AuLaP2Zn [#156] was studied in PET-OMat-S (machine-learned potential), where its lowest zone-center optical phonon frequency (negative if imaginary) equals 57.85 cm^-1.
AsMgPd2 [#225] was studied in WC, where its cell volume per atom equals 15.7 Å^3/atom.
NbW4Mo [C2/m] (+1.5% uniaxial strain along [010]) was studied in MACE-MPA-0 (machine-learned potential), where its lowest zone-center optical phonon frequency (negative if imaginary) equals 146.5 cm^-1.
Within DFT (r2SCAN), BaBiCaF [#129] (remark: doubtful) is found to have an orientationally averaged effective hole mass (harmonic average) of 0.939 m_e.
Within MS1, IrTiV2 [#216] is found to have a formation enthalpy of -0.55 eV per atom.
Al4NbZr [#216] was studied in DFT (r2SCAN), where its cell volume per atom equals 16.6 Å^3/atom.
CdMg3Te4 [#215] was studied in DFT (PBEsol) (remark: without LO-TO splitting), where its highest optical phonon frequency at Γ equals 266 cm^-1.
Within hybrid DFT (HSE06), AgInNi4 [#65] is found to have an elastic Debye temperature θD of 320.7 K.
Ge3PtSr [#42] was studied in DFT (PBEsol), where its mean density of states in a window of roughly ±0.4 eV centred on EF equals 0.318 states/eV per atom.
Within DFT (r2SCAN), CdMgS4Zn2 [#121] (-0.75% uniaxial strain along [110]) is found to have a total energy per atom referenced to zero strain of 0.284 meV per atom and a σ (uniaxial, tension positive) of -0.562 GPa.
MgCd2HgS4 [Pm] (-2.4% uniaxial strain along [001]) was studied in DFT (LDA), where its cell volume per atom equals 23.8 Å^3/atom.
Within DFT (r2SCAN), PbSiSn2 [#12] is found to have a cell volume per atom of 32.3 Å^3/atom.
Within r2SCAN+rVV10, PbSe4Sr3 [#123] (-1% biaxial strain in the (001) plane) is found to have a total energy per atom referenced to zero strain of 2.499 meV per atom and a mean in-plane stress σ∥ (positive = tensile) of -1.366 GPa.
BaBrCaSb [#166] was studied in DFT (r2SCAN), where its calculated electronic band gap equals 2.29 eV.
BaSi2SnZn [#119] (on the lattice of BaZnAlSi2) was studied in vdW-DF3-opt1, where its calculated electronic band gap equals 0.00 eV.
AgTi [#51] (+1.2% biaxial strain in the (010) plane) was studied in DFT (LDA), where its net magnetization equals 0.10 μB/atom.
MgPb4S3Se2 [#44] was studied in DFT (r2SCAN), where its electron effective mass m* equals 0.23 m_e.
BiLuO2S [#156] was studied in DFT (PBEsol), where its elastic Debye temperature θD equals 323.6 K.
Within MACE-MPA-0 (machine-learned potential), scheelite-type CaMoO4 [I41/a] (-1% uniaxial strain along [001]) is found to have a total energy per atom referenced to zero strain of 0.387 meV per atom and a σ (uniaxial, tension positive) of -0.908 GPa.
Within DFT (PBEsol), V2Ag3Au5 [Amm2] (remark: doubtful) is found to have a G_Hill of 40.07 GPa, a polycrystalline Young's modulus (Hill) of 110.4 GPa, a maximum local spin moment of 1.331 μB, a VRH Poisson's ratio of 0.378, a polycrystalline longitudinal sound velocity of 3.755 km/s and a polycrystalline transverse sound velocity of 1.663 km/s.
Pb2Mg2S3Se [R-3m] was studied in hybrid DFT (HSE06), where its calculated Eg^dir equals 1.682 eV and its orientationally averaged effective hole mass (harmonic average) equals 0.304 m_e.
InGa2Bi3 [I-4m2] (on the lattice of InGa2Sb3) was studied in DFT (r2SCAN), where its mean density of states in a window of roughly ±0.2 eV centred on EF equals 0.041 states/eV per atom.
Br2Li4NNa [#166] was studied in vdW-DF-C09, where its orientationally averaged effective hole mass (harmonic average) equals 1.074 m_e.
Ga2Ge2La [#164] was studied in DFT (PBEsol), where its B0 equals 70 GPa.